InGaZnO4 (amorphous, quench rate = 270 K/ps), In atom (bonded to 6 O at 2.09 to 2.45 Å), defect-free quenched configuration #4 by r²SCAN with semicore states (remark: such values missed their lab check, which had only other elements; a learned potential made the glass) → ¹¹⁵In quadrupolar coupling constant C_Q 205 MHz
hydroxylated α-Al2O3(0001), with 15.3 bridging OH per nm², O atom (in AlClHO; bonded to H and Al; accepting an H bond from O) of the adsorbed product of the step O-AlCl2* + H2O → O-AlCl(OH)* + HCl (earlier: AlCl3 monomer binds at O-H and loses Cl as HCl), coverage 0.73 per nm² by PBEsol ΔSCF on r²SCAN+rVV10 geometries (remark: not checked against measurements; the product may have lower forms) → O 1s CLS relative to O coordinated to 2 H in an isolated H2O molecule -4.58 eV
monoclinic ZrO2, interstitial F (F_i) by HSE06 (remark: the guest may have taken a host atom's site) → shortest F–Zr bond length, q = +3 2.20 Å, shortest F–Zr bond length, q = +1 2.18 Å
gas-phase reaction BiPh3 + H2O → BiPh2(OH) + C6H6 by ωB97M-V//PBE0-D3(BJ) (remark: not checked against measurements) → ΔrH(298 K) -24.6 kJ mol⁻¹, G(products) − G(reactants) at 298 K and 1 bar -32 kJ mol⁻¹, G(products) − G(reactants) at 500 K and 1 bar -38 kJ mol⁻¹, G(products) − G(reactants) at 700 K and 1 bar -45 kJ mol⁻¹
BCl3 on θ = 0.5 ML O (threefold hollows, 2×1) on W(110), molecularly adsorbed at 0.88 per nm² by r²SCAN+rVV10 (remark: at best metastable, as a reacted form is lower in r2SCAN+rVV10) → energy cost of deforming the surface to its adsorbed geometry 0.74 eV, molecular deformation energy on adsorption 2.11 eV, ΔE_int of the deformed adsorbate and slab -3.85 eV, non-local van der Waals contribution to the adsorption energy -0.52 eV, adsorption ΔZPE 0.02 eV, highest harmonic ν̃ of the adsorbate 964 cm-1
delta-Ni2Al3 by r2SCAN (remark: not checked against measurements) → electron-phonon coupling strength λ 0.135, electron–phonon transport coupling parameter λtr for current along a 0.143, transport EPC constant λtr (c axis) 0.127, Allen-Dynes logarithmic average phonon frequency 28.1 meV
an extra O atom in amorphous Ta50Si20N30, mean over cells, without zero-point energy by PBEsol on rescaled r²SCAN geometries (remark: not checked against measurements; for H in metallic glasses such barriers are mostly above the measured ones; a learned potential made the glass) → activation energy for permeation per atom relative to triplet O2 gas -1.15 eV
splitting of surface-bound SiH into adsorbed hydrogen and silicon atoms on Mo(111) by rev-vdW-DF2 (remark: not checked against measurements) → reaction energy relative to isolated adsorbed species, without coadsorbate interactions -0.44 eV